With r2SCAN+rVV10, we obtain for LiSrN in P42/mmc a cell volume per atom of 18 Å³/atom.
With r²SCAN, we obtain for Ac2AlMoO6 in Fm-3m a cell volume per atom of 13 Å³/atom.
With r²SCAN, we obtain for Cs2BaPa2O7 in I4/mmm a cell volume per atom of 20 Å³/atom.
With r²SCAN, we obtain for KTcF6 in R-3 a cell volume per atom of 15 Å³/atom.
Calculations on RbBiW2O8 in C2/c with r2SCANh yield a cell volume per atom of 14 Å³/atom.
Calculations on Li4NBr in R-3m with r2SCAN+rVV10 yield a cell volume per atom of 13 Å³/atom.
With r2SCAN+U, we obtain for FeMo2O4 in Cmcm a cell volume per atom of 11 Å³/atom.
With GGA-PBE, we obtain for La2MnPdO6 in P21/c a cell volume per atom of 13 Å³/atom.
Calculations on LiRaLaTe3 in Cmcm with GGA-PBE yield a cell volume per atom of 36 Å³/atom.
With r²SCAN, we obtain for LuCuAs2 in P4/nmm a cell volume per atom of 18 Å³/atom.
With r²SCAN, we obtain for Sr2CaCr2O5 in Immm a cell volume per atom of 14 Å³/atom.
Calculations on Co2PdS3 in P42/mmc with r2SCAN+rVV10 yield a cell volume per atom of 18 Å³/atom.
With GGA-PBE, we obtain for TaAl2B6 in P6/mmm (treated as non-magnetic) a cell volume per atom of 9 Å³/atom.
With r²SCAN, we obtain for LiScTiO4 in C2 a cell volume per atom of 11 Å³/atom.
With r²SCAN, we obtain for FeCoNi2Al4 in P4/mmm a cell volume per atom of 12 Å³/atom.
With GGA-PBEsol, we obtain for ZrFeH3 in Cmcm a cell volume per atom of 8 Å³/atom.